Computed values

We ran RPBE on rescaled r2SCAN geometries on the V-N pair (V on Cu's site and interstitial N) in Cu [Fm-3m] (108-site supercell) (remark: not checked against measurements; only an order of magnitude, with no vibrational entropy) and found that its log10 of the equilibrium pairing constant (the pairs' concentration over the product of the lone atoms', all per host atom, in dilute solution at 100 °C) is 20.6 and its log10 of the equilibrium pairing constant (the pairs' concentration over the product of the lone atoms', all per host atom, in dilute solution at 400 °C) is 11.8.